Compound; Symmetry; measured; Theory; Result
manganese orthotitanate (Mn2TiO4); P-3m1; Mn2TiO4 (β, cubic spinel, Fd-3m): density 4.49 g/cm³ (X-ray density); r²SCAN+U; "calculated density 4.20 g/cm^3; formation energy ΔE_cp relative to the most competing phases 121 meV/atom"
Al5BiP4; P21; -; r²SCAN+rVV10; "calculated density 3.49 g/cm^3; formation energy ΔE_cp relative to the most competing phases 49 meV/atom; cohesive energy per atom 4.08 eV/atom"